Computed values

| compound | space group | system | functional | remark | surface energy σ [J/m^2] |
|---|---|---|---|---|---|
| tetragonal Hg5Se4Te | #119 | (100) surface plane, 4.4 Å film | PBEsol+D3 | - | 0.4 |
| epsilon-TiO | - | (10-10) surface plane, 7.1 Å film | MACE-MPA-0 (machine-learned potential) | - | 1.2 |
| rhombohedral Pb2SeTe | #166 | (11-20) surface plane, 9.0 Å film | LDA | doubtful: it includes the strain energy of another functional's geometry | 0.4 |
| 2H delafossite CuGaO2 | - | (11-20) surface plane, 4.5 Å film | PBE | - | 0.9 |
| wurtzite MgTe | #186 | (10-10) surface plane, 4.0 Å film | PBEsol | doubtful: it includes the strain energy of another functional's geometry | 0.3 |
| rhombohedral Al4PAsSb2 | #160 | (11-20) surface plane, 8.4 Å film | MACE-MPA-0 (machine-learned potential) | - | 0.5 |
| TaSi2 | I4/mmm | (001) surface, 4.1 Å film | PBEsol | - | 2.3 |
| BiP | R3m | (11-20) surface, 12.2 Å film | PBEsol | - | 0.5 |
| trigonal Ga2AlP3 | #156 | (11-20) surface plane, 7.7 Å film | PBE+D3 | doubtful: it includes the strain energy of another functional's geometry | 1.0 |
| monoclinic TiNbGe2Si2 | #5 | (100) surface plane, 6.4 Å film | PBE | doubtful: it includes the strain energy of another functional's geometry | 1.7 |
| monoclinic HfO2 | #14 | (010) surface plane, 7.7 Å film | PBEsol | - | 2.7 |
| La2Ni2In | P4/mbm | (100) surface, 3.8 Å film | PBEsol | - | 1.1 |